Computed values

Compound  Space group  experiment  Method  Result
NaMn2GaO4  I-4  -  DFT (r2SCAN)  atomic volume 13 A^3/atom
Ba₂Fe₂O₅ (dibarium ferrite)  P4/mmm  -  DFT (r2SCAN)  computed smallest valence-to-conduction band separation at the same k-point 1.51 eV
MnNiZn  P4mm  -  DFT (PBE)  atomic volume 13 A^3/atom
Zn₂NiCo₂Se₅  P-4m2  -  DFT (r2SCAN)  misfit strain for the best symmetry-preserving match to Fe(001) 2.1 %; area of the smallest cell lattice-matched to iron (001) to within 2% 140 Å²; strain ε at the optimal simple lattice match with Fe(001) 2.1 %
SrGeO4H2  I-42d  -  DFT (r2SCAN)  ε_misfit for the best simple lattice match to Ge(001) without symmetry breaking 9.4 %
BaMgSiO₄ (barium magnesium orthosilicate)  I-4  -  DFT (r2SCAN)  formation energy from the elements -3.1 eV per atom
MnFe₄Co₅  P4/mmm  -  DFT (r2SCAN)  maximum atomic magnetic moment μ_max 3.39 μ_B; saturation magnetization 2.41 T; magnitude of the spin polarisation of the Fermi-level density of states 49 %; lowest energy among non-FM spin configurations, referenced to FM 112 meV per magnetic atom
SrCa(OH)₄  I4₁/a  -  hybrid DFT (HSE06)  computed smallest valence-to-conduction band separation at the same k-point 6.18 eV
BaCaSiO₄  I-4  -  DFT (r2SCAN)  ρ 3.81 g cm⁻³; ΔE vs. competing phases 227 meV per atom; E_coh 5.95 eV per atom
LaMnAsO  R-3m  LaMnAsO (ZrCuSiAs type, P4/nmm): ordered moment = 3.34 μB (for Mn, neutron scattering)  r²SCAN+rVV10  maximum atomic magnetic moment μ_max 3.97 μ_B; saturation magnetization 0.00 T; lowest energy among non-FM spin configurations, referenced to FM -334 meV per magnetic atom
TiCo₃  Fm-3m  -  DFT (r2SCAN)  formation energy from the elements -0.1 eV per atom
ScMnAsO  P4/nmm  -  r²SCAN+rVV10  net spin moment 0.0 μB/atom
anti-Ruddlesden-Popper Ba₄Sb₂O  -  -  r²SCAN+rVV10  ρ 5.35 g cm⁻³; ΔE vs. competing phases -63 meV per atom; E_coh 4.29 eV per atom
perovskite potassium cobalt fluoride  Pm-3m  density = 3.82 g/cm³ (perovskite)  DFT (r2SCAN)  ρ 3.87 g cm⁻³; ΔE vs. competing phases -47 meV per atom; E_coh 4.26 eV per atom
Co₂FeSi  Fm-3m  saturation moment per atom = 1.477 μB (L2_1, 10.2 K)  DFT (r2SCAN)  net spin moment 1.5 μB/atom
NdMnSiF  P4/nmm  -  DFT (r2SCAN)  misfit strain for the best symmetry-preserving match to Fe(001) 2.0 %; area of the smallest cell lattice-matched to iron (001) to within 2% 140 Å²; ε_misfit for the best simple lattice match to Fe(001) without symmetry breaking 2.0 %; strain ε at the optimal simple lattice match with Fe(001) 2.0 %